DFT results

Calculations on Ru$_{3}$Nb$_{2}$Ge$_{2}$ [R3m] with vdW-DF2 (remark: doubtful: it includes the strain energy of another functional's geometry) yield a formation energy from the elements of -0.16 eV/atom.

With r2SCAN meta-GGA, we obtain for GaAlHgAgO$_{4}$ [P3m1] (superlattice with a 1 + 1 repeat) a volume of 12.1 Å3/atom.